LiIn [Fd-3m] by PBE+D3(BJ) => mean Fermi velocity 6.184 10⁵ m/s
ZrSe2 (zirconium diselenide) [Fm-3m] by DFT-PBEsol => mean Fermi velocity 3.519 10⁵ m/s
PtBi (platinum monobismuthide) [Pm-3m] by DFT-PBE (remark: doubtful) => mean Fermi velocity 9.928 10⁵ m/s
1T-VS2 [P-3m1], on the lattice of TaS2 by PBE+D3(BJ) => mean Fermi velocity 1.839 10⁵ m/s, largest spin moment on one atom 0.954 μB
Ag2CuSn [P3m1] by DFT-r2SCAN => mean Fermi velocity 9.761 10⁵ m/s
CoPtAgAl [F-43m] by AM05 => mean Fermi velocity 3.106 10⁵ m/s, spin polarisation near the Fermi level -41.78 %
CrNbCN [R3m], fixed TiNbCN cell by DFT-PBEsol => mean Fermi velocity 4.504 10⁵ m/s, largest spin moment on one atom 2.424 μB
L12 Mg3Sn by DFT-PBE (remark: doubtful) => mean Fermi velocity 9.717 10⁵ m/s